We ran HSE on an Au dopant on a Si site in 4H-SiC [P63mc] (4H polytype, charge -2, spin 1/2, on the hexagonal site of Si, about Cs symmetry, nucleus: C with 4 Si at 1.87 to 1.90 Å, 4.79 Å from the atom with the most spin, mean of 4 alike) and found that its A_iso(¹³C) is 4.76 MHz, its anisotropic ¹³C HFC A_aniso (A∥ = A_iso + 2A_aniso) is 1.18 MHz, its atomic spin population (Voronoi partitioning) is 0.010 electrons, its s-projected spin magnetization within the atom's PAW sphere is 0.001 electrons and its p-projected spin magnetization within the atom's PAW sphere is 0.005 electrons.
We ran PBEsol on HSE06 geometries on Ag on a lattice site in C [Fd-3m] (charge -1, spin 1, about C3v symmetry, nucleus: C with 4 C at 1.51 to 1.55 Å, 3.98 Å from the atom with the most spin, mean of 3 alike) and found that its A_iso(¹³C) is 11.9 MHz, its anisotropic ¹³C HFC A_aniso (A∥ = A_iso + 2A_aniso) is 1.41 MHz and its atomic spin population (Voronoi partitioning) is 0.022 electrons.